We ran LDA on K3Cl2I in P-3m1, #164 and found that its conduction-band effective mass is 0.40 m_e. When Sc2Ni4GaGe3 in P-4m2, #115 is calculated with HISS, the density of states within about 0.4 eV of the Fermi energy is 0.418 states/eV per atom. We ran vdW-DF3-opt2 on Zr3Pd2Al in P4/mmm, #123 and found that its density of states within about 0.4 eV of the Fermi energy is 0.901 states/eV per atom. We ran r2SCAN+SOC on B replacing C in Ti4ZnGeC2 in P-6m2, #187 (1/8 substitution) and found that its density of states within about 0.4 eV of the Fermi energy is 0.481 states/eV per atom. We ran TM on a neutral Si-on-Co antisite in HfCoSi in P4/nmm (24-atom cell) and found that its density of states within about 0.4 eV of the Fermi energy is 0.554 states/eV per atom. When La2Cu5PdAl in Cm, #8 is calculated with r²SCAN, the density ρ is 7.599 g/cm³, the mean nearest-neighbour (NN) spacing is 2.622 Å, the a is 9.794 Å, the cell parameter along the b axis is 5.519 Å, the c-axis lattice parameter is 5.895 Å and the conventional-cell β is 90.46 °. When a (100) film of TlInSe (about 11 Å thick (on the ordered crystal's own axes), with Ag for the outermost Tl) is calculated with vdW-DF2, the CBM depth below vacuum is 3.8 eV. When the (100) surface of Au2SnBi in Pmmn (6.6 Å film) is calculated with HISS+SOC, the calculated VBM–CBM gap is 0.0 eV. When a neutral missing Ru atom in LaRuIn5 in P4/mmm, #123 (28 atoms per supercell) is calculated with r2SCAN+SOC, the density of states within about 0.4 eV of the Fermi energy is 0.396 states/eV per atom. We ran r2SCANh on Br substituting for S in RbAuZnS2 in C2/m (1 in 12) and found that its calculated maximum bandgap in the neighbourhood of the Fermi energy is 1.024 eV, its calculated energy gap between occupied and unoccupied states is 0.964 eV, its net magnetic moment of the simulation cell (spin only) is 1 Bohr magnetons and its largest on-site spin moment is 0.195 Bohr magnetons. When Ni substituting for Fe (site 2 of 2) in Fe2CoPt3 in P4/mmm (25% Ni) is calculated with HSE12s, the density of states within about 0.4 eV of the Fermi energy is 0.341 states/eV per atom, the spin polarization ratio near the Fermi energy is -37.20 %, the net magnetic moment of the simulation cell (spin only) is 17.83 Bohr magnetons and the largest on-site spin moment is 3.563 Bohr magnetons. We ran GGA-PBEsol on Si replacing N (6-fold site) in LaTaN2O in Pmc21, #26 (1/16 substitution) and found that its net magnetic moment of the simulation cell (spin only) is 1 Bohr magnetons and its largest on-site spin moment is 0.230 Bohr magnetons. When a neutral Pd-on-Cu antisite in NbPd6Cu in P4/mmm (32-atom cell) is calculated with GGA-PBEsol, the density of states within about 0.4 eV of the Fermi energy is 0.794 states/eV per atom. When Na2NiPbO4 in P2/m, #10 is calculated with HSEsol, the calculated energy gap between occupied and unoccupied states is 2.003 eV and the largest on-site spin moment is 1.704 Bohr magnetons. When a neutral missing S atom in a sheet of HfSSe (36-atom supercell, referenced to the pure elements) is calculated with HSE (remark: doubtful: it includes the strain energy of another functional's geometry), the formation energy E_f is 3.9 eV. We ran PET-OMAD-S (machine-learned potential) on a neutral N vacancy in Sc3GaN in Pm-3m (35-atom cell, from the pure elements) and found that its formation energy E_f is 5.1 eV. We ran GGA-PBEsol on a neutral Li antisite on the P site in lithium cobalt phosphate in C2/c, #15 (42-atom supercell, referenced to the pure elements) and found that its formation energy E_f is 4.3 eV. We ran HSE on a tetragonal yttrium sulfide fluoride(100) slab (t_film = 14.9 Å) and found that its IP is 6.2 eV. When Ba2GeNAs in P21/m, #11 is calculated with r²SCAN, the cell volume per atom is 27 Å³/atom. When an isolated sheet of Sb6S4Te5 in C2/m, #12 (2 monolayers) is calculated with HSE06+D3, the mean nearest-neighbour (NN) spacing is 2.743 Å, the thickness excluding van der Waals radii is 17.85 Å and the mean interlayer spacing ⟨d⟩ is 10.08 Å. When HfZrO in P2/m is calculated with optB88-vdW, the density of states within about 0.4 eV of the Fermi energy is 0.454 states/eV per atom. We ran vdW-DF3-opt1 on a neutral missing Sr atom in SrPd2Au4 in I4/mmm, #139 (28 atoms per supercell) and found that its density of states within about 0.4 eV of the Fermi energy is 0.461 states/eV per atom. We ran HSEsol on a (110)-oriented slab of MoIr (thickness ≈ 10 Å, indexed as {100} in the underlying cubic cell, Co substituted for the outermost Ir) (remark: doubtful) and found that its vacuum work function is 3.9 eV. We ran r²SCAN on a neutral missing Sc atom in ScAgZrSe4 in Imma, #74 (28-atom supercell, referenced to the pure elements) and found that its formation energy E_f is 7.2 eV. When a MgY4Zn2Al(10-10) slab in R-3m, #166 (t_film = 4.4 Å) is calculated with GGA-PBEsol, the surface formation energy is 1.2 J/m^2. We ran r²SCAN on a neutral missing Al atom in Zn3Al in P4/mmm, #123 (32-atom cell, Al-rich growth conditions) (remark: doubtful) and found that its formation energy E_f is 0.2 eV. When Te replacing vanadium in alpha-zinc orthovanadate (1/4 substitution) is calculated with GGA-PBEsol, the net magnetic moment of the simulation cell (spin only) is 1 Bohr magnetons and the largest on-site spin moment is 0.261 Bohr magnetons. When a Ti2IrGe2(001) slab in C2/m, #12 (t_film = 8.4 Å) is calculated with HSE (remark: doubtful: it includes the strain energy of another functional's geometry), the surface formation energy is 1.4 J/m^2. When a neutral missing Nb atom in FeNbF6 in Fm-3m, #225 (32 atoms per supercell) is calculated with optB88-vdW+U, the density of states within about 0.4 eV of the Fermi energy is 0.297 states/eV per atom, the spin polarization ratio near the Fermi energy is -91.50 %, the net magnetic moment of the simulation cell (spin only) is 17 Bohr magnetons and the largest on-site spin moment is 4.200 Bohr magnetons. When Ag substituting for Mg (site 3 of 3) in Ba2Mg4Sn3Ge in C222 (1 in 12) is calculated with r²SCAN, the substitution energy is 0.5 eV. We ran HSE on a Sc4Ni5Zn(110) slab in P4/mmm, #123 (t_film = 8.8 Å) (remark: doubtful) and found that its density of states within about 0.2 eV of the Fermi energy is 0.393 states/eV per atom. We ran HSE on Sb replacing Si in Ir2AuSi2 in I4/mmm, #139 (1/18 substitution) and found that its density of states within about 0.4 eV of the Fermi energy is 0.150 states/eV per atom.